{"formula": "Na3AlP2", "sg": "Ibam", "xc": "LAK", "calculated band gap [eV]": 2.1}
{"formula": "Co3Mn7O16", "sg": "Pm, monoclinic", "xc": "r2SCAN+U", "largest atomic moment [μB]": 4.00, "magnetisation [T]": 0.61, "lead of parallel spins over the best other order [meV per magnetic atom]": -38}
{"formula": "Cs3Au3As2", "sg": "R-3m, rhombohedral", "case": "start: HSE06", "xc": "GW (G₀W₀@HSE06)", "calculated band gap [eV]": 2.4}
{"formula": "LaRhSb", "sg": "Pnma, orthorhombic", "xc": "DFT (PBE)", "volume [Å³ per atom]": 24}